Computed values

Formula; Symmetry; Functional; Remark; net spin moment [μB/atom]
cubic Ba2Si2Te; Fd-3m, cubic; r²SCAN; -; 0.00
hexagonal Ni3Co3Ti2; P6_3/mmc, hexagonal; r²SCAN; -; 0.36
orthorhombic Hf2Ge2H; Amm2, orthorhombic; r²SCAN; -; 0.00
trigonal SnIn4MgTe4I3Br; P3m1, trigonal; r²SCAN; -; 0.00
tetragonal Ga6CoBa; P4/mmm, tetragonal; r²SCAN; -; 0.00
orthorhombic Pb3Pd5; Pmmn, orthorhombic; r²SCAN; -; 0.00
Bi7Mg5Te16; R3m; r2SCAN+rVV10; -; 0.00
orthorhombic Al13YN14; C222, orthorhombic; r²SCAN; -; 0.00
anatase titanium dioxide; -; r²SCAN; -; 0.00
monoclinic Ti9Gd15O40; Pm, monoclinic; r²SCAN; the magnetic order is undecided; 0.09
CrB-type CuZr; -; r²SCAN; -; 0.00
monoclinic Al6CoFe5; P2/m, monoclinic; r²SCAN; the magnetic order is undecided; 0.00
monoclinic MgNaSiTeSe2; C2/m, monoclinic; r²SCAN; -; 0.00
tetragonal SnZn2S4; I-4, tetragonal; r²SCAN; -; 0.00
triclinic Gd15PbO24; P1, triclinic; r²SCAN; the magnetic order is undecided; 0.00
triclinic V3Sc2O8; P-1, triclinic; r2SCAN+U; -; 0.00